{"formula": "cubic SiC (3C, F-43m) with 3.7% of the carbon atoms replaced by indium (1.8×10²¹ cm⁻³)", "case": "neutral dopants in a periodic supercell, undoped r2SCAN lattice parameters, without SOC", "xc": "HSE06 on r2SCAN geometries", "remark": "not checked against measurements", "calculated mean energy of the second-lowest minority-spin In p level in the gap (above the valence band edge) [eV]": 2.41, "calculated bottom of the second-lowest minority-spin In p level in the gap (above the valence band edge) [eV]": 2.41, "calculated top of the second-lowest minority-spin In p level in the gap (above the valence band edge) [eV]": 2.41, "filling of the second-lowest minority-spin In p level in the gap [%]": 64, "share on In of the second-lowest minority-spin In p level in the gap [%]": 29}